The (001) surface of KAgSiO3 (space group C2/c) (5.0 Å film) was studied in PBEsol, where its surface formation energy equals 0.10 J/m^2. HfTeS2 (space group P21/m) was studied in vdW-DF-cx, where its mean density of states in a window of roughly ±0.2 eV centred on EF equals 0.070 states/eV per atom.